Relaxed structures from a DFT study of these cases, among others:
- the reaction 1/2 Cl2(g) → Cl(surface) on Ru(0001), with a quarter layer of O in hcp hollows (2×2), after adsorbing 4.0 Cl per nm²
- the reaction Cl(g) → Cl(surface) on Ru(0001), with a quarter layer of O in hcp hollows (2×2), after adsorbing 4.0 Cl per nm²
- the reaction HCl(g) → Cl(surface) + 1/2 H2(g) on Ru(0001), with a quarter layer of O in hcp hollows (2×2), after adsorbing 4.0 Cl per nm²
- the removal of one surface atom as Ru(g) on Ru(0001), with a quarter layer of O in hcp hollows (2×2), after adsorbing 4.0 Cl per nm²
- the removal of one surface atom as RuO2Cl2(g) on Ru(0001), with a quarter layer of O in hcp hollows (2×2), after adsorbing 4.0 Cl per nm²
- the reaction 1/2 Cl2(g) → Cl(surface) on Ru(0001), with a quarter layer of O in hcp hollows (2×2), after adsorbing 7.9 Cl per nm²
- the reaction Cl(g) → Cl(surface) on Ru(0001), with a quarter layer of O in hcp hollows (2×2), after adsorbing 7.9 Cl per nm²
- the reaction HCl(g) → Cl(surface) + 1/2 H2(g) on Ru(0001), with a quarter layer of O in hcp hollows (2×2), after adsorbing 7.9 Cl per nm²

They can include metastable forms and reference structures, such as a clean host or a free molecule. Learned potentials proposed many of the starting structures, and made any amorphous part.

The starting surface (O4Ru64), relaxed in r2SCAN+rVV10 with the first 32 atoms held:
68
Lattice="10.788 0 0 -5.394 9.3427 0 0 0 27" pbc="T T F"
Ru 0 1.557 2
Ru 2.697 1.557 2
Ru 5.394 1.557 2
Ru 8.091 1.557 2
Ru -1.348 3.893 2
Ru 1.349 3.893 2
Ru 4.046 3.893 2
Ru 6.743 3.893 2
Ru -2.697 6.229 2
Ru 0 6.229 2
Ru 2.697 6.229 2
Ru 5.394 6.229 2
Ru -4.045 8.564 2
Ru -1.348 8.564 2
Ru 1.349 8.564 2
Ru 4.046 8.564 2
Ru 1.349 0.779 4.126
Ru 4.045 0.779 4.126
Ru 6.743 0.779 4.126
Ru 9.44 0.779 4.126
Ru 0 3.114 4.126
Ru 2.697 3.114 4.126
Ru 5.394 3.114 4.126
Ru 8.091 3.114 4.126
Ru -1.348 5.45 4.126
Ru 1.349 5.45 4.126
Ru 4.046 5.45 4.126
Ru 6.743 5.45 4.126
Ru -2.697 7.786 4.126
Ru 0 7.786 4.126
Ru 2.697 7.786 4.126
Ru 5.394 7.786 4.126
Ru -0.005 1.56 6.218
Ru 5.389 1.56 6.218
Ru -2.702 6.231 6.218
Ru 2.692 6.231 6.218
Ru 2.693 1.528 6.278
Ru 8.087 1.528 6.278
Ru -1.326 3.91 6.278
Ru 1.321 3.909 6.278
Ru 4.068 3.91 6.278
Ru 6.715 3.908 6.278
Ru -0.004 6.2 6.278
Ru 5.39 6.2 6.278
Ru -4.023 8.582 6.278
Ru -1.376 8.58 6.278
Ru 1.371 8.582 6.278
Ru 4.018 8.58 6.278
Ru 2.694 3.116 8.274
Ru 8.088 3.116 8.274
Ru -0.003 7.787 8.274
Ru 5.391 7.787 8.274
Ru 1.424 0.735 8.372
Ru 3.962 0.734 8.372
Ru 6.818 0.735 8.372
Ru 9.356 0.734 8.372
Ru -0.003 3.208 8.372
Ru 5.391 3.208 8.372
Ru -1.273 5.406 8.371
Ru 1.265 5.406 8.372
Ru 4.121 5.407 8.372
Ru 6.659 5.405 8.372
Ru -2.7 7.88 8.372
Ru 2.694 7.88 8.372
O -0.005 1.56 9.499
O 5.389 1.56 9.499
O -2.701 6.231 9.499
O 2.693 6.231 9.499

The surface at one coverage (Cl4O4Ru64), relaxed in r2SCAN+rVV10 with the first 32 atoms held:
72
Lattice="10.788 0 0 -5.394 9.3427 0 0 0 27" pbc="T T F"
Ru 0 1.557 2
Ru 2.697 1.557 2
Ru 5.394 1.557 2
Ru 8.091 1.557 2
Ru -1.348 3.893 2
Ru 1.349 3.893 2
Ru 4.046 3.893 2
Ru 6.743 3.893 2
Ru -2.697 6.229 2
Ru 0 6.229 2
Ru 2.697 6.229 2
Ru 5.394 6.229 2
Ru -4.045 8.564 2
Ru -1.348 8.564 2
Ru 1.349 8.564 2
Ru 4.046 8.564 2
Ru 1.349 0.779 4.126
Ru 4.045 0.779 4.126
Ru 6.743 0.779 4.126
Ru 9.44 0.779 4.126
Ru 0 3.114 4.126
Ru 2.697 3.114 4.126
Ru 5.394 3.114 4.126
Ru 8.091 3.114 4.126
Ru -1.348 5.45 4.126
Ru 1.349 5.45 4.126
Ru 4.046 5.45 4.126
Ru 6.743 5.45 4.126
Ru -2.697 7.786 4.126
Ru 0 7.786 4.126
Ru 2.697 7.786 4.126
Ru 5.394 7.786 4.126
Ru 2.692 1.552 6.243
Ru 8.099 1.555 6.247
Ru -1.348 3.893 6.243
Ru 6.741 3.912 6.227
Ru 0.008 6.226 6.247
Ru 5.389 6.224 6.243
Ru -1.35 8.584 6.227
Ru 1.349 8.565 6.243
Ru 0.008 1.545 6.267
Ru 5.372 1.56 6.266
Ru 1.347 3.898 6.287
Ru 4.047 3.916 6.287
Ru -2.719 6.231 6.266
Ru 2.705 6.217 6.267
Ru -4.044 8.588 6.287
Ru 4.044 8.569 6.287
Ru 6.757 0.77 8.264
Ru 5.433 3.131 8.298
Ru 2.734 3.166 8.343
Ru 8.032 3.157 8.261
Ru -1.334 5.441 8.264
Ru -2.658 7.803 8.298
Ru -0.059 7.828 8.261
Ru 5.431 7.838 8.343
Ru 1.34 0.739 8.389
Ru 9.379 0.741 8.381
Ru 4.079 0.754 8.382
Ru -0.028 3.184 8.379
Ru 1.288 5.413 8.381
Ru 4.037 5.41 8.389
Ru 6.776 5.426 8.382
Ru 2.669 7.856 8.379
O -0.051 1.572 9.537
O 2.646 6.244 9.537
O 2.738 1.653 9.551
O 5.435 6.325 9.551
Cl 7.922 0.079 10.305
Cl 6.817 3.654 10.297
Cl -0.169 4.75 10.305
Cl -1.274 8.326 10.297

The surface at one coverage (Cl8O4Ru64), relaxed in r2SCAN+rVV10 with the first 32 atoms held:
76
Lattice="10.788 0 0 -5.394 9.3427 0 0 0 27" pbc="T T F"
Ru 0 1.557 2
Ru 2.697 1.557 2
Ru 5.394 1.557 2
Ru 8.091 1.557 2
Ru -1.348 3.893 2
Ru 1.349 3.893 2
Ru 4.046 3.893 2
Ru 6.743 3.893 2
Ru -2.697 6.229 2
Ru 0 6.229 2
Ru 2.697 6.229 2
Ru 5.394 6.229 2
Ru -4.045 8.564 2
Ru -1.348 8.564 2
Ru 1.349 8.564 2
Ru 4.046 8.564 2
Ru 1.349 0.779 4.126
Ru 4.045 0.779 4.126
Ru 6.743 0.779 4.126
Ru 9.44 0.779 4.126
Ru 0 3.114 4.126
Ru 2.697 3.114 4.126
Ru 5.394 3.114 4.126
Ru 8.091 3.114 4.126
Ru -1.348 5.45 4.126
Ru 1.349 5.45 4.126
Ru 4.046 5.45 4.126
Ru 6.743 5.45 4.126
Ru -2.697 7.786 4.126
Ru 0 7.786 4.126
Ru 2.697 7.786 4.126
Ru 5.394 7.786 4.126
Ru -0.003 1.559 6.252
Ru 2.694 1.55 6.266
Ru 5.391 1.559 6.252
Ru 8.088 1.55 6.266
Ru -1.344 3.899 6.266
Ru 1.338 3.899 6.266
Ru 4.05 3.899 6.266
Ru 6.732 3.899 6.266
Ru -2.7 6.23 6.252
Ru -0.003 6.221 6.266
Ru 2.694 6.23 6.252
Ru 5.391 6.221 6.266
Ru -4.041 8.57 6.266
Ru -1.359 8.57 6.266
Ru 1.353 8.57 6.266
Ru 4.035 8.57 6.266
Ru 1.409 0.744 8.337
Ru 3.98 0.743 8.338
Ru 6.803 0.744 8.337
Ru 9.374 0.743 8.338
Ru 2.695 3.115 8.336
Ru 8.089 3.115 8.336
Ru -0.002 3.189 8.338
Ru 5.392 3.189 8.338
Ru -1.288 5.415 8.337
Ru 1.283 5.415 8.338
Ru 4.106 5.415 8.337
Ru 6.677 5.415 8.338
Ru -0.002 7.787 8.336
Ru 5.392 7.787 8.336
Ru -2.699 7.86 8.338
Ru 2.695 7.86 8.338
O -0.004 1.559 9.439
O 5.39 1.559 9.439
O -2.701 6.231 9.439
O 2.693 6.231 9.439
Cl 2.695 0.001 10.247
Cl 8.089 0.001 10.247
Cl -0.002 4.673 10.247
Cl 5.392 4.673 10.247
Cl 2.696 3.115 10.634
Cl 8.092 3.115 10.634
Cl 0.001 7.786 10.634
Cl 5.394 7.787 10.634

A gas (Cl4ORu), relaxed in r2SCAN+rVV10:
6
Cl4ORu
Ru 0.002 0 0.204
O 0.021 -0.003 1.831
Cl 2.127 0.018 -0.537
Cl -0.022 2.137 -0.501
Cl -2.139 -0.016 -0.488
Cl 0.01 -2.135 -0.508

The surface at one coverage (Cl12O4Ru64), relaxed in r2SCAN+rVV10 with the first 32 atoms held:
80
Lattice="10.788 0 0 -5.394 9.3427 0 0 0 27" pbc="T T F"
Ru 0 1.557 2
Ru 2.697 1.557 2
Ru 5.394 1.557 2
Ru 8.091 1.557 2
Ru -1.348 3.893 2
Ru 1.349 3.893 2
Ru 4.046 3.893 2
Ru 6.743 3.893 2
Ru -2.697 6.229 2
Ru 0 6.229 2
Ru 2.697 6.229 2
Ru 5.394 6.229 2
Ru -4.045 8.564 2
Ru -1.348 8.564 2
Ru 1.349 8.564 2
Ru 4.046 8.564 2
Ru 1.349 0.779 4.126
Ru 4.045 0.779 4.126
Ru 6.743 0.779 4.126
Ru 9.44 0.779 4.126
Ru 0 3.114 4.126
Ru 2.697 3.114 4.126
Ru 5.394 3.114 4.126
Ru 8.091 3.114 4.126
Ru -1.348 5.45 4.126
Ru 1.349 5.45 4.126
Ru 4.046 5.45 4.126
Ru 6.743 5.45 4.126
Ru -2.697 7.786 4.126
Ru 0 7.786 4.126
Ru 2.697 7.786 4.126
Ru 5.394 7.786 4.126
Ru 0.012 1.564 6.247
Ru 2.709 1.574 6.209
Ru -1.347 3.914 6.245
Ru 1.347 3.884 6.223
Ru 4.054 3.894 6.189
Ru 2.697 6.212 6.244
Ru 4.036 8.564 6.25
Ru 8.082 1.546 6.253
Ru 5.383 1.601 6.258
Ru 6.696 3.873 6.251
Ru -2.687 6.248 6.255
Ru -0.001 6.23 6.261
Ru 5.406 6.205 6.271
Ru -4.033 8.569 6.268
Ru -1.355 8.578 6.267
Ru 1.361 8.57 6.259
Ru 9.377 0.736 8.315
Ru 1.42 0.752 8.326
Ru 8.059 3.122 8.274
Ru -0.043 3.189 8.31
Ru -1.29 5.421 8.331
Ru 1.286 5.413 8.331
Ru 4.147 5.394 8.343
Ru 6.688 5.384 8.321
Ru -0.004 7.816 8.301
Ru 2.711 7.83 8.33
Ru 5.398 7.772 8.309
Ru 6.809 0.747 8.361
Ru 4.057 0.833 8.379
Ru -2.689 7.892 8.353
Cl 3.18 3.11 9.003
O 0.007 1.576 9.403
O -2.684 6.232 9.436
O 2.674 6.193 9.437
O 5.48 1.448 9.735
Cl 2.765 9.299 10.23
Cl 0.082 4.611 10.277
Cl 5.441 4.829 10.327
Cl -2.912 9.325 10.398
Cl 8.075 3.077 10.645
Cl 5.361 7.793 10.605
Cl 0 7.79 10.679
Ru 4.575 0.511 11.411
Ru 5.876 2.779 11.388
Cl 3.693 2.54 12.233
Cl 6.454 0.93 12.71
Cl 6.414 4.12 13.147
Cl -1.776 8.741 13.156

The surface at one coverage (Cl12O4Ru64), relaxed in r2SCAN+rVV10 with the first 32 atoms held:
80
Lattice="10.788 0 0 -5.394 9.3427 0 0 0 27" pbc="T T F"
Ru 0 1.557 2
Ru 2.697 1.557 2
Ru 5.394 1.557 2
Ru 8.091 1.557 2
Ru -1.348 3.893 2
Ru 1.349 3.893 2
Ru 4.046 3.893 2
Ru 6.743 3.893 2
Ru -2.697 6.229 2
Ru 0 6.229 2
Ru 2.697 6.229 2
Ru 5.394 6.229 2
Ru -4.045 8.564 2
Ru -1.348 8.564 2
Ru 1.349 8.564 2
Ru 4.046 8.564 2
Ru 1.349 0.779 4.126
Ru 4.045 0.779 4.126
Ru 6.743 0.779 4.126
Ru 9.44 0.779 4.126
Ru 0 3.114 4.126
Ru 2.697 3.114 4.126
Ru 5.394 3.114 4.126
Ru 8.091 3.114 4.126
Ru -1.348 5.45 4.126
Ru 1.349 5.45 4.126
Ru 4.046 5.45 4.126
Ru 6.743 5.45 4.126
Ru -2.697 7.786 4.126
Ru 0 7.786 4.126
Ru 2.697 7.786 4.126
Ru 5.394 7.786 4.126
Ru 0.012 1.564 6.247
Ru 2.709 1.574 6.209
Ru -1.347 3.914 6.245
Ru 1.347 3.884 6.223
Ru 4.054 3.893 6.189
Ru 2.697 6.211 6.244
Ru 4.036 8.564 6.25
Ru 8.082 1.546 6.253
Ru 5.383 1.602 6.258
Ru 6.696 3.873 6.251
Ru -2.687 6.248 6.255
Ru -0.001 6.23 6.261
Ru 5.405 6.205 6.271
Ru -4.034 8.569 6.268
Ru -1.355 8.578 6.266
Ru 1.36 8.57 6.259
Ru 9.377 0.736 8.315
Ru 1.421 0.753 8.326
Ru 8.059 3.122 8.274
Ru -0.042 3.189 8.31
Ru -1.29 5.421 8.331
Ru 1.287 5.413 8.331
Ru 4.148 5.392 8.343
Ru 6.689 5.385 8.321
Ru -0.005 7.816 8.301
Ru 2.71 7.83 8.33
Ru 5.397 7.772 8.31
Ru 6.809 0.747 8.361
Ru 4.057 0.833 8.379
Ru -2.69 7.891 8.353
Cl 3.171 3.108 9.008
O 0.007 1.575 9.403
O -2.683 6.232 9.437
O 2.676 6.193 9.437
O 5.48 1.448 9.736
Cl 2.765 9.299 10.23
Cl 0.082 4.61 10.277
Cl 5.439 4.827 10.328
Cl -2.912 9.322 10.399
Cl 8.076 3.077 10.644
Cl 5.358 7.794 10.605
Cl 0 7.79 10.678
Ru 4.575 0.511 11.412
Ru 5.877 2.778 11.389
Cl 3.695 2.54 12.235
Cl 6.456 0.928 12.709
Cl 6.419 4.12 13.146
Cl -1.776 8.744 13.159

The surface at one coverage (Cl16O4Ru64), relaxed in r2SCAN+rVV10 with the first 32 atoms held:
84
Lattice="10.788 0 0 -5.394 9.3427 0 0 0 27" pbc="T T F"
Ru 0 1.557 2
Ru 2.697 1.557 2
Ru 5.394 1.557 2
Ru 8.091 1.557 2
Ru -1.348 3.893 2
Ru 1.349 3.893 2
Ru 4.046 3.893 2
Ru 6.743 3.893 2
Ru -2.697 6.229 2
Ru 0 6.229 2
Ru 2.697 6.229 2
Ru 5.394 6.229 2
Ru -4.045 8.564 2
Ru -1.348 8.564 2
Ru 1.349 8.564 2
Ru 4.046 8.564 2
Ru 1.349 0.779 4.126
Ru 4.045 0.779 4.126
Ru 6.743 0.779 4.126
Ru 9.44 0.779 4.126
Ru 0 3.114 4.126
Ru 2.697 3.114 4.126
Ru 5.394 3.114 4.126
Ru 8.091 3.114 4.126
Ru -1.348 5.45 4.126
Ru 1.349 5.45 4.126
Ru 4.046 5.45 4.126
Ru 6.743 5.45 4.126
Ru -2.697 7.786 4.126
Ru 0 7.786 4.126
Ru 2.697 7.786 4.126
Ru 5.394 7.786 4.126
Ru -0.015 1.55 6.232
Ru 2.703 1.546 6.21
Ru 5.365 1.542 6.223
Ru 1.343 3.906 6.212
Ru 4.026 3.883 6.198
Ru -2.712 6.221 6.232
Ru 0.006 6.217 6.21
Ru 2.668 6.213 6.223
Ru -1.354 8.577 6.212
Ru 1.329 8.554 6.198
Ru 8.094 1.547 6.263
Ru -1.351 3.894 6.259
Ru 6.734 3.902 6.264
Ru 5.397 6.219 6.263
Ru -4.048 8.565 6.259
Ru 4.037 8.573 6.264
Ru 1.433 0.746 8.292
Ru 6.787 0.759 8.345
Ru 8.092 3.116 8.309
Ru 0.012 3.201 8.29
Ru 5.4 3.165 8.346
Ru -1.264 5.417 8.292
Ru 4.09 5.431 8.345
Ru 2.703 7.836 8.346
Ru 5.395 7.787 8.309
Ru -2.685 7.872 8.29
Ru 9.401 0.758 8.382
Ru 6.704 5.429 8.382
Cl 3.139 3.369 9.279
Cl 0.442 8.041 9.279
O 0.073 1.598 9.451
O 5.611 1.683 9.476
O -2.624 6.269 9.451
O 2.914 6.354 9.476
Cl 2.997 0.173 9.984
Cl 0.3 4.844 9.984
Cl 8.49 3.343 10.816
Cl 5.793 8.014 10.816
Cl 8.26 0.095 10.859
Cl 5.563 4.766 10.859
Cl -0.046 1.528 12.57
Ru 8.384 1.729 12.566
Cl 6.029 1.921 12.604
Ru 7.04 4.058 12.566
Cl -2.743 6.2 12.57
Ru 5.688 6.4 12.566
Cl 3.332 6.593 12.604
Ru 4.343 8.729 12.566
Cl 8.282 0.108 14.237
Cl 8.54 3.371 14.213
Cl 5.585 4.779 14.237
Cl 5.843 8.043 14.213

The surface at one coverage (Cl16O4Ru64, net moment 4.7 μB), relaxed in r2SCAN+rVV10 with the first 32 atoms held:
84
Lattice="10.788 0 0 -5.394 9.3427 0 0 0 27" pbc="T T F"
Ru 0 1.557 2
Ru 2.697 1.557 2
Ru 5.394 1.557 2
Ru 8.091 1.557 2
Ru -1.348 3.893 2
Ru 1.349 3.893 2
Ru 4.046 3.893 2
Ru 6.743 3.893 2
Ru -2.697 6.229 2
Ru 0 6.229 2
Ru 2.697 6.229 2
Ru 5.394 6.229 2
Ru -4.045 8.564 2
Ru -1.348 8.564 2
Ru 1.349 8.564 2
Ru 4.046 8.564 2
Ru 1.349 0.779 4.126
Ru 4.045 0.779 4.126
Ru 6.743 0.779 4.126
Ru 9.44 0.779 4.126
Ru 0 3.114 4.126
Ru 2.697 3.114 4.126
Ru 5.394 3.114 4.126
Ru 8.091 3.114 4.126
Ru -1.348 5.45 4.126
Ru 1.349 5.45 4.126
Ru 4.046 5.45 4.126
Ru 6.743 5.45 4.126
Ru -2.697 7.786 4.126
Ru 0 7.786 4.126
Ru 2.697 7.786 4.126
Ru 5.394 7.786 4.126
Ru 0.007 1.554 6.247
Ru 2.692 1.55 6.196
Ru 8.089 1.559 6.239
Ru -1.362 3.886 6.248
Ru 1.375 3.879 6.239
Ru 4.028 3.872 6.248
Ru -0.012 6.221 6.246
Ru 2.693 6.212 6.232
Ru -2.71 6.261 6.224
Ru -4.014 8.569 6.234
Ru -1.356 8.562 6.199
Ru 1.356 8.561 6.246
Ru 4.021 8.567 6.243
Ru 5.355 1.557 6.267
Ru 6.744 3.91 6.254
Ru 5.394 6.231 6.255
Ru 6.788 0.732 8.301
Ru 9.33 0.716 8.308
Ru 8.066 3.105 8.309
Ru -0.015 3.192 8.294
Ru 5.401 3.206 8.345
Ru -1.303 5.43 8.293
Ru 1.271 5.411 8.304
Ru 4.108 5.427 8.312
Ru 6.689 5.459 8.326
Ru 0.042 7.741 8.327
Ru 2.695 7.84 8.323
Ru 5.479 7.823 8.264
Ru 1.411 0.777 8.424
Cl -1.994 9.021 8.804
O -0.088 1.555 9.359
O 2.688 6.192 9.404
O -2.668 6.278 9.412
Cl 5.418 1.534 9.998
Cl 2.472 2.515 9.995
Cl 0.02 4.641 10.201
Cl 5.328 4.751 10.244
Cl 2.844 9.201 10.303
Cl 8.14 3.142 10.601
Cl 5.913 7.965 10.605
Cl -0.115 7.638 10.744
Ru -2.515 7.696 10.733
Cl 3.153 0.08 12.344
Cl 0.167 1.696 12.368
Ru 2.35 2.279 12.381
O 4.244 2.884 12.386
Cl -2.699 6.247 12.446
Cl 1.912 4.606 12.737
Cl 4.828 5.905 13.431
Ru 3.95 3.908 13.862
Cl 2.49 2.201 14.753
Cl 5.578 3.333 15.263
